r2SCAN gives neutral antisite S on the Ge sublattice (next to 6 Se) in trigonal GeSSe (P-3m1) (54 atoms per supercell, pure elements as reference) (remark: doubtful: it includes the strain energy of another functional's geometry) an energy of formation of 1.4 eV.
MACE-MPA-0 (machine-learned potential) predicts that a neutral O vacancy (site 3 of 4) in CdInAlO4 (R3m) (28-atom cell, from the pure elements) has an energy of formation of 5.3 eV.